Compound, Space group, Functional, Remark, Result
Bi10Se3, R-3m, r2SCAN+D4, "without scattering by electrons; metallic, and in good metals electrons carry most of the heat; the lattice part leaves out scattering by electrons, so may be too high", mean lattice thermal conductivity with one isotope of each element at 300 K by the Boltzmann equation in r2SCAN 1.24 W/(m K)
tetragonal Ir₂YP, "I4₁/amd, tetragonal", DFT (r2SCAN), -, volume 17 Å³/atom
monoclinic V₅Mg₈O₁₆, "C2/m, monoclinic", r2SCAN+U, -, volume 10 Å³/atom
monoclinic Mo₃Tm₂Si₄(100) surface, "P2₁/c, monoclinic", DFT (r2SCAN), -, work function 4.3 eV
tetragonal In₅CuTe₈(111) surface, "P4̄, tetragonal", r2SCAN+rVV10, may be polar, surface energy 0.5 J/m2
orthorhombic W₂BaO₆, "Cmcm, orthorhombic", DFT (r2SCAN), -, volume 14 Å³/atom
cubic HfS, "Fm3̄m, cubic", "Meep, on r2SCAN", -, wire-grid extinction ratio at 365 nm 13.0 dB; wire-grid transmittance at 365 nm 59 %
tetragonal GaCuGeS₄, "I4̄, tetragonal", "r2SCAN, of the electrons alone, at long wavelengths", -, birefringence 0.090; refractive index 2.618